| compound | system | functional | remark | charge state stable throughout the band gap of Al0.25Ga0.75N [e] |
|---|---|---|---|---|
| an N dangling bond (backed by two Ga and one Al) with O in place of the N near the interface of Si3N4 on the polar faces of Al0.25Ga0.75N | 1.0 Å into the Al0.25Ga0.75N from interface 2, the N face, (000-1), of Al0.25Ga0.75N against Si3N4 | HISS | one site in one model; shallow levels aren't counted | 0.00 |